First-principles data

## Pb3 Y5 (space group P6₃/mcm, #193)
DFT-PBEsol results
volume: 28 Å³/atom